Simulation summary

Crystal	Case	Method	Remark	Result
the gas-phase ligand exchange Ir(acac)(cod) + AlH3 → IrH(cod) + AlH2(acac)	acac: acetylacetonate, cod: 1,5-cyclooctadiene	ωB97X-D3(BJ)	-	molar entropy of the transition structure for elementary step 2 of 2 on the singlet PES relative to the separated reactants (298 K, 1 bar) -161.4 J/(mol K); zero-point energy contribution to the transition-state enthalpy relative to the separated reactants (singlet pathway, step 2 of 2) 14.5 kJ mol⁻¹
ligand-exchange pathway from BCl3 + AlH3 to BHCl2 + AlH2Cl in the gas phase	-	ωB97X-D3(BJ)	-	molar entropy of the transition structure for elementary step 2 of 2 on the singlet PES relative to the separated reactants (298 K, 1 bar) -135.5 J/(mol K); zero-point energy contribution to the transition-state enthalpy relative to the separated reactants (singlet pathway, step 2 of 2) 13.8 kJ mol⁻¹
ligand-exchange pathway from TiF4 + Al(CH3)3 to Ti(CH3)F3 + Al(CH3)2F in the gas phase	-	ωB97X-D3(BJ)	-	molar entropy of the transition structure for elementary step 2 of 2 on the singlet PES relative to the separated reactants (298 K, 1 bar) -157.3 J/(mol K); zero-point energy contribution to the transition-state enthalpy relative to the separated reactants (singlet pathway, step 2 of 2) 4.8 kJ mol⁻¹
the gas-phase oxygen transfer WO3 + CO → WO2 + CO2	-	ωB97X-D3(BJ)	-	molar entropy of the transition structure for elementary step 1 of 2 on the singlet PES relative to the separated reactants (298 K, 1 bar) -145.8 J/(mol K); zero-point energy contribution to the transition-state enthalpy relative to the separated reactants (singlet pathway, step 1 of 2) 6.2 kJ mol⁻¹
the gas-phase ligand exchange TaCl5 + Al(C2H5)3 → Ta(C2H5)Cl4 + Al(C2H5)2Cl	-	ωB97X-D3(BJ)	-	molar entropy of the transition structure for elementary step 2 of 2 on the singlet PES relative to the separated reactants (298 K, 1 bar) -206.3 J/(mol K); zero-point energy contribution to the transition-state enthalpy relative to the separated reactants (singlet pathway, step 2 of 2) 8.5 kJ mol⁻¹
gas-phase silylation Ir(C2H4)2Cp + SiH4 → Ir(C2H4)2(SiH3) + CpH	-	ωB97X-D3(BJ)	-	molar entropy of the transition structure for elementary step 1 of 2 on the singlet PES relative to the separated reactants (298 K, 1 bar) -153.1 J/(mol K); zero-point energy contribution to the transition-state enthalpy relative to the separated reactants (singlet pathway, step 1 of 2) 4.9 kJ mol⁻¹
exchange reaction TaCl5(g) + Al(N(CH3)2)3(g) → Ta(N(CH3)2)Cl4(g) + Al(N(CH3)2)2Cl(g)	-	ωB97X-D3(BJ)	-	molar entropy of the transition structure for elementary step 2 of 2 on the singlet PES relative to the separated reactants (298 K, 1 bar) -199.9 J/(mol K); zero-point energy contribution to the transition-state enthalpy relative to the separated reactants (singlet pathway, step 2 of 2) 5.5 kJ mol⁻¹
ligand-exchange pathway from WF6 + AlH(CH3)2 to WHF5 + Al(CH3)2F in the gas phase	-	ωB97X-D3(BJ)	-	molar entropy of the transition structure for elementary step 1 of 2 on the singlet PES relative to the separated reactants (298 K, 1 bar) -152.3 J/(mol K); zero-point energy contribution to the transition-state enthalpy relative to the separated reactants (singlet pathway, step 1 of 2) 5.6 kJ mol⁻¹
gas-phase ligand exchange Cu(Me-amd) + Al(CH3)3 → Cu(CH3) + Al(Me-amd)(CH3)2	Me-amd: N,N'-dimethylacetamidinate	ωB97X-D3(BJ)	-	molar entropy of the transition structure for elementary step 2 of 2 on the singlet PES relative to the separated reactants (298 K, 1 bar) -192.6 J/(mol K); zero-point energy contribution to the transition-state enthalpy relative to the separated reactants (singlet pathway, step 2 of 2) 9.1 kJ mol⁻¹
the gas-phase ligand exchange Ir(acac)(CO)2 + BCl3 → IrCl(CO)2 + BCl2OC(CH3)(CHC(CH3)(O))	acac: acetylacetonate	ωB97X-D3(BJ)	-	molar entropy of the transition structure for elementary step 1 of 2 on the singlet PES relative to the separated reactants (298 K, 1 bar) -179.8 J/(mol K); zero-point energy contribution to the transition-state enthalpy relative to the separated reactants (singlet pathway, step 1 of 2) 2.5 kJ mol⁻¹
gas-phase ligand exchange Rh(acac)(cod) + Al(CH3)3 → Rh(CH3)(cod) + Al(acac)(CH3)2	acac: acetylacetonate, cod: 1,5-cyclooctadiene	ωB97X-D3(BJ)	-	molar entropy of the transition structure for elementary step 2 of 2 on the singlet PES relative to the separated reactants (298 K, 1 bar) -211.7 J/(mol K); zero-point energy contribution to the transition-state enthalpy relative to the separated reactants (singlet pathway, step 2 of 2) 8.9 kJ mol⁻¹
gas-phase ligand exchange NiCp2 + AlCl3 → NiCpCl + AlCpCl2	-	ωB97X-D3(BJ)	-	transition-state entropy at 298 K and 1 bar (relative to the separated reactants, triplet path, step 1 of 2) -165.1 J/(mol K); zero-point contribution to the transition-state enthalpy (relative to the separated reactants, triplet path, step 1 of 2) 2.5 kJ/mol
gas-phase ligand exchange TiCpCl3 + Al(CH3)3 → Ti(CH3)CpCl2 + Al(CH3)2Cl	-	ωB97X-D3(BJ)	-	molar entropy of the transition structure for elementary step 1 of 2 on the singlet PES relative to the separated reactants (298 K, 1 bar) -215.1 J/(mol K); zero-point energy contribution to the transition-state enthalpy relative to the separated reactants (singlet pathway, step 1 of 2) 8.4 kJ mol⁻¹
the gas-phase ligand exchange Pt(acac)2 + Si2H6 → PtH(acac) + CH3C(O)CHC(CH3)OSiH2SiH3	acac: acetylacetonate	ωB97X-D3(BJ)	-	molar entropy of the transition structure for elementary step 1 of 2 on the singlet PES relative to the separated reactants (298 K, 1 bar) -146.9 J/(mol K); zero-point energy contribution to the transition-state enthalpy relative to the separated reactants (singlet pathway, step 1 of 2) 0.4 kJ mol⁻¹
gas-phase silylation Rh(cod)Cp + SiH4 → Rh(SiH3)(cod) + CpH	cod: 1,5-cyclooctadiene	ωB97X-D3(BJ)	-	molar entropy of the transition structure for elementary step 2 of 2 on the singlet PES relative to the separated reactants (298 K, 1 bar) -139.0 J/(mol K); zero-point energy contribution to the transition-state enthalpy relative to the separated reactants (singlet pathway, step 2 of 2) 0.7 kJ mol⁻¹
ligand-exchange pathway from TaI5 + AlH3 to TaHI4 + AlH2I in the gas phase	-	ωB97X-D3(BJ)	-	molar entropy of the transition structure for elementary step 2 of 2 on the singlet PES relative to the separated reactants (298 K, 1 bar) -153.8 J/(mol K); zero-point energy contribution to the transition-state enthalpy relative to the separated reactants (singlet pathway, step 2 of 2) 12.1 kJ mol⁻¹
gas-phase metathesis [Ni(acac)2] + AlH3 → [NiH(acac)] + AlH2(acac)	acac: acetylacetonate	ωB97X-D3(BJ)	a ground state's spin is unsure	transition-state entropy at 298 K and 1 bar (relative to the separated reactants, triplet path, step 2 of 2) -173.1 J/(mol K); zero-point contribution to the transition-state enthalpy (relative to the separated reactants, triplet path, step 2 of 2) 15.3 kJ/mol
gas-phase ligand exchange Ir(acac)(cod) + Si2H6 → IrH(cod) + CH3C(O)CHC(CH3)OSiH2SiH3	acac: acetylacetonate, cod: 1,5-cyclooctadiene	ωB97X-D3(BJ)	-	molar entropy of the transition structure for elementary step 2 of 2 on the singlet PES relative to the separated reactants (298 K, 1 bar) -188.5 J/(mol K); zero-point energy contribution to the transition-state enthalpy relative to the separated reactants (singlet pathway, step 2 of 2) 8.7 kJ mol⁻¹
ligand-exchange pathway from MoO2Br2 + BCl3 to MoO2BrCl + BBrCl2 in the gas phase	-	ωB97X-D3(BJ)	-	molar entropy of the transition structure for elementary step 2 of 2 on the singlet PES relative to the separated reactants (298 K, 1 bar) -169.7 J/(mol K); zero-point energy contribution to the transition-state enthalpy relative to the separated reactants (singlet pathway, step 2 of 2) 0.5 kJ mol⁻¹
ligand-exchange pathway from WF6 + TiCl4 to WClF5 + TiCl3F in the gas phase	-	ωB97X-D3(BJ)	-	molar entropy of the transition structure for elementary step 2 of 2 on the singlet PES relative to the separated reactants (298 K, 1 bar) -170.5 J/(mol K); zero-point energy contribution to the transition-state enthalpy relative to the separated reactants (singlet pathway, step 2 of 2) 4.8 kJ mol⁻¹
vapor-phase oxidative addition (OA) step Ru(CH2CHCH2)2 + H2 → RuH2(CH2CHCH2)2	-	ωB97X-D3(BJ)	-	molar entropy of the transition structure for elementary step 2 of 2 on the singlet PES relative to the separated reactants (298 K, 1 bar) -121.7 J/(mol K); zero-point energy contribution to the transition-state enthalpy relative to the separated reactants (singlet pathway, step 2 of 2) 15.8 kJ mol⁻¹
ligand-exchange pathway from MoCl5 + BH3 to MoHCl4 + BH2Cl in the gas phase	-	ωB97X-D3(BJ)	-	transition-state entropy at 298 K and 1 bar (relative to the separated reactants, doublet path, step 2 of 2) -131.7 J/(mol K); zero-point contribution to the transition-state enthalpy (relative to the separated reactants, doublet path, step 2 of 2) 8.5 kJ/mol
gas-phase oxidative addition Ru(Me-amd)2(CO) + HCl → RuH(Me-amd)2Cl(CO)	Me-amd: N,N'-dimethylacetamidinate	ωB97X-D3(BJ)	-	molar entropy of the transition structure for elementary step 1 of 2 on the singlet PES relative to the separated reactants (298 K, 1 bar) -137.2 J/(mol K); zero-point energy contribution to the transition-state enthalpy relative to the separated reactants (singlet pathway, step 1 of 2) 3.9 kJ mol⁻¹
RhH(CO)4 + SiH2 → Rh(SiH3)(CO)4 (insertion, gas phase)	-	ωB97X-D3(BJ)	-	molar entropy of the transition structure for elementary step 2 of 2 on the singlet PES relative to the separated reactants (298 K, 1 bar) -146.3 J/(mol K); zero-point energy contribution to the transition-state enthalpy relative to the separated reactants (singlet pathway, step 2 of 2) 4.4 kJ mol⁻¹
gas-phase reaction SiCl3(CH2CH2CH3) + Si(NH2)4 → Si(NH2)3(NHSiCl2(CH2CH2CH3)) + HCl	second reactant: a molecular model of an amino group; surface modeled: silicon nitride	ωB97X-D3(BJ)	-	molar entropy of the transition structure for elementary step 1 of 2 on the singlet PES relative to the separated reactants (298 K, 1 bar) -186.3 J/(mol K); zero-point energy contribution to the transition-state enthalpy relative to the separated reactants (singlet pathway, step 1 of 2) 6.5 kJ mol⁻¹
gas-phase reaction Hf(CH3O)3Cp + HOSiH2OSiH2OH → Hf(OSiH2OSiH2OH)(CH3O)3 + CpH	path: direct proton transfer from the second OH; second reactant: a molecular model of a pair of neighbouring silanols; surface modeled: silica	ωB97X-D3(BJ)	-	molar entropy of the transition structure for elementary step 2 of 2 on the singlet PES relative to the separated reactants (298 K, 1 bar) -228.3 J/(mol K); zero-point energy contribution to the transition-state enthalpy relative to the separated reactants (singlet pathway, step 2 of 2) -2.3 kJ mol⁻¹
ligand-exchange pathway from RhF6 + Al(CH3)3 to Rh(CH3)F5 + Al(CH3)2F in the gas phase	-	ωB97X-D3(BJ)	-	transition-state entropy at 298 K and 1 bar (relative to the separated reactants, quartet path, step 2 of 2) -140.0 J/(mol K); zero-point contribution to the transition-state enthalpy (relative to the separated reactants, quartet path, step 2 of 2) -0.9 kJ/mol
ligand-exchange pathway from IrF6 + SiH2I2 to IrF5I + SiH2FI in the gas phase	-	ωB97X-D3(BJ)	-	transition-state entropy at 298 K and 1 bar (relative to the separated reactants, quartet path, step 2 of 2) -129.5 J/(mol K); zero-point contribution to the transition-state enthalpy (relative to the separated reactants, quartet path, step 2 of 2) -0.1 kJ/mol
the gas-phase oxygen transfer Ru(PhEt) + N2O → RuO(PhEt) + N2	PhEt: ethylbenzene	ωB97X-D3(BJ) (ωB97X-V for some structures)	-	transition-state entropy at 298 K and 1 bar (relative to the separated reactants, triplet path, step 1 of 2) -160.8 J/(mol K); zero-point contribution to the transition-state enthalpy (relative to the separated reactants, triplet path, step 1 of 2) 3.5 kJ/mol
gas-phase ligand exchange Ru(EtCp)(dmpd) + Al(CH3)3 → Ru(EtCp)(CH3) + Al(dmpd)(CH3)2	dmpd: 2,4-dimethylpentadienyl	ωB97X-D3(BJ)	-	molar entropy of the transition structure for elementary step 1 of 2 on the singlet PES relative to the separated reactants (298 K, 1 bar) -191.6 J/(mol K); zero-point energy contribution to the transition-state enthalpy relative to the separated reactants (singlet pathway, step 1 of 2) 1.7 kJ mol⁻¹
the gas-phase silylation RhCl(CO)2 + Si2Cl6 → Rh(SiCl3)(CO)2 + SiCl4	-	ωB97X-D3(BJ)	-	molar entropy of the transition structure for elementary step 2 of 2 on the singlet PES relative to the separated reactants (298 K, 1 bar) -194.8 J/(mol K); zero-point energy contribution to the transition-state enthalpy relative to the separated reactants (singlet pathway, step 2 of 2) 1.9 kJ mol⁻¹
ligand-exchange pathway from ScCl3 + SiH2Cl2 to ScHCl2 + SiHCl3 in the gas phase	-	ωB97X-D3(BJ)	-	molar entropy of the transition structure for elementary step 1 of 2 on the singlet PES relative to the separated reactants (298 K, 1 bar) -174.0 J/(mol K); zero-point energy contribution to the transition-state enthalpy relative to the separated reactants (singlet pathway, step 1 of 2) 4.4 kJ mol⁻¹